Simulation summary

- CaZrO3 (Cmcm), free holes: HSE06 + spin-orbit coupling Seebeck coefficient at 300 K (doping 1e+18 per cm³) 689 μV/K, Seebeck coefficient at 300 K (doping 1e+19 per cm³) 492 μV/K, Seebeck coefficient at 300 K (doping 1e+20 per cm³) 304 μV/K, Seebeck coefficient at 300 K (doping 1e+21 per cm³) 160 μV/K
- Nb2Co2Ga (P4/mbm): r²SCAN + spin-orbit coupling magnetic anisotropy constant 0.52 MJ/m³, magnetic anisotropy energy 0.12 meV per magnetic atom
- SrNiTeO6 (P312): r²SCAN+U electron polaron mass 5.7 m_e, hole polaron mass 20 m_e
- Fe5Ni6Ga (Immm): r²SCAN + spin-orbit coupling magnetic anisotropy constant 0.11 MJ/m³, magnetic anisotropy energy 0.0088 meV per magnetic atom, magnetic anisotropy field 0.18 T, magnetic hardness parameter 0.24, bound on the energy product 201 kJ/m³
- Zn0.933Ru0.067Se (F-43m), random alloy: r2SCAN mean sizes of spin moments in atomic spheres (Ru) 1.22 μB
- film of tetragonal NbP(001) on orthorhombic FeSe2(010): r²SCAN+rVV10 (remark: this method failed a lab check: work of separation) work of separation 1.21 J/m²
- Ba2GaNbO6 (Fm-3m), Nb on Ga's site: r²SCAN with HSE06 band edges (remark: further charges may be stable) emission width at 300 K (hole capture at charge +1) 0.62 eV
- TiV5Sn2 (P-4m2): r²SCAN + spin-orbit coupling orbital moments (spins along [−0.18 −0.18 1], Ti) -0.012 μB, orbital moments (spins along [1 1 0.35], Ti) -0.008 μB